Simulation summary

We ran r2SCAN with a full core hole on an O atom (neighbours Ga at 1.79 Å (which has 4 O), In at 2.09 Å (5 O), In at 2.21 Å (4 O); 2.82 Å from the defect) at an O vacancy (charge 0; the missing O was bonded to 1 In, 1 Ga and 1 Zn; nearest metals In at 1.5 Å, Zn at 1.7 Å, Ga at 2.7 Å, Zn at 2.9 Å and Zn at 3.5 Å) in a-InGaZnO4 at a low density of 4.75 g/cm³ (1 eV broadening, energy scale calibrated to ZnO's measured peak) (remark: not checked against measurements; a learned potential made the glass; includes a lasting rearrangement of the glass) and found that its peak cross-section of the O K-edge absorption (1st of 4 peaks) is 0.88 Mb, its peak cross-section of the O K-edge absorption (2nd of 4 peaks) is 0.88 Mb, its peak cross-section of the O K-edge absorption (3rd of 4 peaks) is 0.75 Mb and its peak cross-section of the O K-edge absorption (4th of 4 peaks) is 0.52 Mb.